First-principles data

trigonal Ga<sub>4</sub>Al<sub>2</sub>P<sub>3</sub>As<sub>3</sub> in P3m1 by PBEsol => directional harmonic mean hole mass ⟨1/m<sub>h</sub>*⟩⁻¹ 0.217 m₀
cubic Na<sub>6</sub>AsPO<sub>8</sub> in P23, under 2.5 GPa pressure by PBEsol (remark: doubtful) => directional harmonic mean hole mass ⟨1/m<sub>h</sub>*⟩⁻¹ 4.375 m₀